| crystal | system | theory | remark | bond length d(C-H) [Å] | C–C bond length [Å] | vertical distance above the highest heavy atom of the adsorbate-free surface [Å] |
|---|---|---|---|---|---|---|
| SiO2(101) (α-cristobalite, single SiOH: 4.9 nm⁻²) | C atom (in C3H10HfNO2; bonded to 3 H and C) of the adsorbed product of the step O-Hf(NEtMe)2(OH)* + H2O → O-Hf(NEtMe)(OH)2* + HNEtMe (earlier: Hf(NEtMe)4 binds at O-H and loses NEtMe as HNEtMe, then H2O replaces the grafted group's NEtMe with OH, releasing HNEtMe), coverage 0.61 per nm² | r2SCAN+rVV10 | the product may have lower forms | 1.09 | 1.53 | 3.5 |